Simulation summary

According to HISS+SOC, HfZr2PdNiCuAl3 in Pm (remark: doubtful: it includes the strain energy of another functional's geometry) has a mixing energy relative to Zr3PdNiCuAl3 and Hf3PdNiCuAl3 in the P-6 structure of -1.436 meV/atom.